First-principles data

| Crystal | Space group | System | Theory | Density of states within about 0.2 eV of the Fermi level [states/eV per atom] |
|---|---|---|---|---|
| HfZr$_2$CN$_2$ | #164 | in the unit cell of HfNb$_2$CN$_2$ | PW91 | 0.269 |